Computed values

Within r2SCAN+rVV10, PtCoO2(0001) (R-3m) on CaF2(111) (Fm-3m) is found to have a shortest distance across of 2.13 Å and an interface dipole of 1.60 eV.
the NiGa–6H-SiC(000-1) interface was studied in r2SCAN, where its interface energy equals 1.82 J/m².
Within r2SCAN+rVV10 with HSE06 band edges, Fm-3m Pt(110) on Fdd2 TiP2S6(100) (remark: this method failed a lab check: a barrier's change between two metals on one substrate) is found to have an electron barrier of 0.54 eV and a hole barrier of 1.79 eV.
the BePd–4H-SiC(0001) interface was studied in r2SCAN with HSE06 band edges (remark: this method failed its lab check), where its electron barrier equals 1.64 eV and its hole barrier equals 1.49 eV.
Within r2SCAN with HSE06 band edges, a Pt3Lu/a-HfO2 gate stack (remark: a learned potential made the glass; doubtful) is found to have a hole barrier of 3.271 eV.
Within r2SCAN, the 4H-SiC–a-Ta0.6Pr0.4O2.1 interface (remark: a learned potential made the glass) is found to have an insulator density of 6.969 g/cm³ and an insulator's optical permittivity of 3.899.
a film of Cu(111) on polar orthorhombic hafnia-type HfO2(110) was studied in r2SCAN+rVV10 (remark: this method failed a lab check: a work of adhesion's change between two substrates), where its work of separation equals 1.30 J/m², its work of adhesion (at most twice the metal's surface energy) equals 1.30 J/m² and its contact angle equals 107 degrees.
Within a dielectric-dependent hybrid + spin-orbit coupling, PbZr0.75Ge0.25O3/CaHfO3 on KTaO3(001) is found to have a hole barrier from the first layer into the second of 1.078 eV, a calculated first layer's gap of 3.066 eV and a calculated second layer's gap of 6.695 eV.